DFT results

Formula	Space group	Functional	Theoretical E_g^dir [eV]
cubic SnSi₃C₄	P-43m	DFT (PBEsol)	1.764